First-principles data

Compound & Space group & Method & Heat of formation [eV atom⁻¹] & observed \\
\hline
Ge2Sb2Te5 & R-3m, No. 166 & r²SCAN+rVV10 & -0.1 & Ge2Sb2Te5 (layered tetradymite-like, P-3m1): formation enthalpy -96.16 kJ/mol (298 K, silver-saturated, extrapolated from 455-505 K, EMF of galvanic cells) \\
ZnLaPO & P4/nmm, No. 129 & DFT (r2SCAN) & -2.1 & - \\
PtK2Cl4 & P4/mmm, No. 123 & DFT (PBE) & -1.4 & formation enthalpy -254.7 kcal/mol (298 K) \\
Rb2CS3 & Fmm2 & r²SCAN+rVV10 & -0.7 & - \\
Bi3Na2K & Pmmm, No. 47 & r²SCAN+rVV10 & -0.4 & - \\
AuTh2N2 & I4/mmm & DFT (r2SCAN) & -1.6 & - \\
BaLi4P2 & R-3m, No. 166 & DFT (r2SCAN) & -0.9 & - \\
Pb3RhSr & P4/nmm, No. 129 & DFT (PBEsol) & -0.3 & - \\